Computed values

[DFT (r2SCAN)] Bi₂Ca₃O₈ [No. 88]: D_calc = 5.91 g/cm3, E_hull (compound itself excluded from the hull) = 20 meV atom⁻¹, energy of cohesion = 4.65 eV per atom
[strained cells' stresses (r2SCAN)] SnRbSb [No. 186], temperature: 600, bands: hse06, carriers: electrons, doping: 19: longitudinal elastic modulus (AMSET input) = 43 GPa
[DFT (r2SCAN)] Zr₂SrN₃ [No. 164]: D_calc = 6.34 g/cm3, E_hull (compound itself excluded from the hull) = -10 meV atom⁻¹, energy of cohesion = 6.29 eV per atom, DOS at the Fermi level = 0.22 per eV per atom
[r2SCAN+rVV10, from the optical spectrum] Th₂CBr₂ [No. 166]: conduction-electron plasma energy = 1.68 eV
[r2SCAN+rVV10] TiSeS [R3m], (01-12) surface: γ_surf = 0.60 J m⁻²
[r2SCAN+rVV10] (110) Nb₂PbO₆ surface [No. 38]: γ_surf = 1.17 J m⁻²
[DFT (r2SCAN)] (101̄2) OsRuReB₆ surface [No. 164]: γ_surf = 2.99 J m⁻²
[the Bethe-Salpeter equation for an X-ray absorption spectrum (on r2SCAN's bands)] AlNOF4 [Pbcm]: Bethe–Salpeter O 1s photoabsorption cross section at the lowest-energy peak = 9.01 Mb